Mg3CdGe2Si2N8 (P1, #1) by PET-OMat-S (machine-learned potential) (remark: without LO-TO splitting) → highest phonon wavenumber at q = 0 (without LO–TO splitting) 874 cm-1
Heusler FeCo2In (Fm-3m), at 9 GPa by LDA → mean carrier speed at the Fermi energy 5.782 10⁵ m/s, maximum local spin moment 2.854 Bohr magnetons
spinel cobalt(II,III) oxide, (001)-plane biaxial strain: -1.5% by PBE → magnetization M 0.00 μB/atom
Sc2Se2Te (R3m, #160) by r2SCAN+rVV10 → calculated smallest direct gap 1.302 eV
CuIr (P4/mmm, #123) by PBE → minimum optical phonon frequency ω_min at the Γ point (imaginary modes negative) 155.3 cm-1
CeP (Fm-3m) by PBE → magnetization M 0.22 μB/atom
ScInAlN3 (Imm2, #44) by LDA → formation energy per atom -1.22 eV/atom
MnFeNi2 (Pmm2, #25), -3.6% strain applied along the [100] axis by PBEsol (remark: doubtful) → electronic density of states near the Fermi level (within about 0.4 eV) 1.197 states/eV per atom, degree of spin polarisation around E_F 2.31 %, maximum local spin moment 2.337 Bohr magnetons, energy relative to the unstrained structure 12.85 meV per atom, uniaxial stress σ (positive in tension) -12.87 GPa
Sb8Se3Te (P3m1) by r2SCAN → a 4.161 Å, c 23.85 Å, crystallographic density D_x 6.215 g cm⁻³, mean nearest-neighbour distance 2.903 Å, shortest Te–X distance (X in the first shell) 3.027 Å, longest Te–neighbour distance in the first coordination sphere 3.644 Å
β-Si3N4 (P63/m), +1% biaxial strain in the (10-10) plane by HSE06@PBE → calculated VBM–CBM gap 5.52 eV; vs experimental value: unstrained Si3N4 (amorphous): band gap 5.0 eV (stoichiometric)
Al4B4P5As3 (P3m1, #156) by MACE-MPA-0 (machine-learned potential) → minimum optical phonon frequency ω_min at the Γ point (imaginary modes negative) 39.40 cm-1
Si2GeO6 (C222, #21), (001)-plane biaxial strain: -2.4% by PBEsol → a 5.019 Å, lattice constant b 8.830 Å, c 5.835 Å, crystallographic density D_x 2.887 g cm⁻³, mean nearest-neighbour distance 1.625 Å, shortest Ge–X distance (X in the first shell) 1.727 Å
Sr2ZrHfO6 (P4/mbm, #127) by PW91 (remark: doubtful: it includes the strain energy of another functional's geometry) → formation energy per atom -3.44 eV/atom
HfTaSi2 (Pmmm, #47) by LAK → cell volume per atom 16.8 A^3/atom
Zr2V3W4Mo (Cmm2, #35), uniaxial [010] strain of +3%, laterally clamped by r2SCAN → mean nearest-neighbour distance 2.626 Å, shortest V–X distance (X in the first shell) 2.537 Å, longest V–neighbour distance in the first coordination sphere 3.162 Å
RuNiCuAl3 (P4mm) by PET-OMat-S (machine-learned potential) → K_0 152 GPa
Sn3S5Se (P3m1, #156), under biaxial strain of -2.25% in the (0001) plane, other dimensions fixed by PBE+D3(BJ) → electron effective mass 0.34 m_0
MgZnO2 (P-4m2, #115), (001)-plane biaxial strain: -1.5% by PET-OMat-S (machine-learned potential) → energy relative to the unstrained structure 2.054 meV per atom, average in-plane normal stress (+ tensile, − compressive) -1.807 GPa
Pb2SnS2Se (Imm2) by PBEsol → formation energy per atom -0.51 eV/atom
In4AsN3 (P-43m, #215), -0.75% strain applied along the [001] axis by PBE → crystallographic density D_x 6.343 g cm⁻³, mean nearest-neighbour distance 2.277 Å, shortest As–X distance (X in the first shell) 2.517 Å, longest As–neighbour distance in the first coordination sphere 2.517 Å, mean strain normal to the load axis 0.281 %
Hf2ZrTiN4 (Cm, #8), (001)-plane biaxial strain: +1.6% by PBEsol → electronic density of states near the Fermi level (within about 0.2 eV) 0.395 states/eV per atom
W2S3Se (P3m1, #156), (0001)-plane biaxial strain: -0.5% by HSE06@PBE → calculated VBM–CBM gap 1.28 eV
Pb2AsF (Pmmn) by LDA → cell volume per atom 24.0 A^3/atom
GaAl3O6 (R3, #146) by PBEsol → electron effective mass 0.38 m_0